Simulation summary

With LDA, we obtain for the orthorhombic Ni2AgSn (1 0 0) surface [Ama2, #40] (4.4 Å thick) (remark: doubtful: it includes the strain energy of another functional's geometry) a surface energy of 1.28 J/m2.

With SevenNet-0 (machine-learned potential), we obtain for the (100) surface of Pt4Ni5 [I4/mmm] (15.6 Å film) a surface energy of 1.99 J/m2.

With EAM (force field), we obtain for the orthorhombic Pt4Pd3 (1 0 0) surface [Immm, #71] (5.5 Å thick) a surface energy of 2.21 J/m2.

Calculations on the (1 0 0) facet of tetragonal yttrium fluoroselenide (YSeF) [P4/nmm, #129] (11.5 Å thick) with SevenNet-0 (machine-learned potential) yield a surface energy of 0.63 J/m2.

Calculations on the rhombohedral MgPtO3 (11-20) surface [R3c, #161] (5.2 Å thick) with PBEsol yield a surface energy of 1.78 J/m2.

With r²SCAN, we obtain for the cubic TiVFeCo (1 1 0) surface [F-43m, #216] (6.1 Å thick) (remark: doubtful) a surface energy of 2.35 J/m2.

Calculations on the tetragonal NbW (0 0 1) surface [P4/nmm, #129] (6.5 Å thick) with r²SCAN yield a surface energy of 3.10 J/m2.

With LDA, we obtain for the tetragonal Ti2Nb (0 0 1) surface [I4/mmm, #139] (17.5 Å thick) (remark: doubtful: it includes the strain energy of another functional's geometry) a surface energy of 1.90 J/m2.

Calculations on the tetragonal Ba5Ca (1 0 1) surface [P4/mmm, #123] (13.7 Å thick) with PET-OMat-S (machine-learned potential) yield a surface energy of 0.27 J/m2.

Calculations on the (001) surface of V2W5 [C2/m] (13.7 Å film) with MACE-MPA-0 (machine-learned potential) yield a surface energy of 3.82 J/m2.

Calculations on the rhombohedral Sc4PtCu2Ga (10-10) surface [R-3m, #166] (4.0 Å thick) with r²SCAN yield a surface energy of 1.55 J/m2.

Calculations on the hcp tin (11-20) surface [P63/mmc, #194] (11.8 Å thick) with rVV10 (remark: doubtful: it includes the strain energy of another functional's geometry) yield a surface energy of 0.56 J/m2. Experiment gives Sn (phase not stated) a mean surface energy of 0.68 J/m² (at melting point).